First-principles data

Task: estimate the DFT-PBEsol result for the Pb(Bi) defect (site 2 of 2) in BaBiO3 (barium bismuthate) in P-1 (1 out of 6).
Answer: substitutional energy 0.6 eV

Q: What does r2SCAN+D3(BJ) give for Li substituting for Cu in delafossite YCuO2 in R-3m (1 in 13)?
A: The substitutional energy is -2.1 eV.

Q: What does PET-OMat-S (machine-learned potential) give for Li substituting for Zn (8-fold site) in Ca3Zn4 in C2/m (1 in 20)?
A: The substitutional energy is 0.5 eV.

Task: estimate the r2SCAN+rVV10 result for the Mn(Mg) defect in Ca3Mg2Ag intermetallic in P4/mmm (1 out of 8).
Answer: substitutional energy 0.8 eV